According to r²SCAN+D3(BJ)-ATM, In4P2AsSb (Pmm2) has an elastic Debye temperature of 257.1 K.

At the DFT (r2SCAN) level, Sb substituting for Mo (site 2 of 3) in a sheet of TaMo3Se8 (1 in 9) shows a lattice constant a of 3.399 Å, a lattice constant b of 11.77 Å, a height between the outermost atoms of 3.503 Å, a mean distance from the doped site to its 6 nearest neighbours of 2.705 Å and a change in area per atom of 1.817 %.

According to DFT (LDA), the (010) surface of monoclinic ZnSnAsP (Cc) (4.1 Å film) (remark: doubtful: it includes the strain energy of another functional's geometry) has a surface energy of 0.7 J/m2.

At the revTPSS level, the (010) surface of orthorhombic In3AsSb2 (Imm2) (20.3 Å film) (remark: doubtful: it includes the strain energy of another functional's geometry) shows a surface energy of 0.4 J/m2.

At the DFT-PBE level, the (100) surface of orthorhombic CoMnAs2 (cobalt manganese arsenide) (Pmn21) (3.4 Å film) shows a net moment of 0.6 μB/atom.

At the DFT-PBEsol level, the (100) surface of stishovite (SiO2) (P42/mnm) (8.4 Å film) shows an electron affinity of 4.0 eV. Measurements on SiO2 (phase not stated) find an electron affinity of 0.9 eV.

At the hybrid DFT (HSE06) level, a 2D slab of GeP shows an electron affinity of 3.7 eV.

According to DFT-PBE, the (110) surface of cubic HgTe (F-43m) (9.4 Å film) has an electron affinity of 4.3 eV. In the lab, HgTe (F-43m) shows an electron affinity of 5.5 eV.

At the PW91 level, Cd substituting for Al (site 5 of 6) in Al6P2AsSb3 (Pmm2) (1 in 24) (remark: doubtful: it includes the strain energy of another functional's geometry) shows a substitution energy of 0.8 eV.

According to DFT (LDA), the (110) surface of orthorhombic Al3PN2 (Cmc21) (5.0 Å film) has a computed smallest direct gap of 1.959 eV.

According to revPBE, a film with its surfaces parallel to the (111) planes of Rh (about 9 Å thick, with Pt for the outermost Rh) has a work function of 5.4 eV.

According to DFT-PBEsol, neutral Al on the Ta site in double perovskite Sr2AlTaO6 (40-atom cell) has a mean outward shift of the defect site's first shell of neighbours of -0.037 Å and a largest shift of a host atom of 0.077 Å.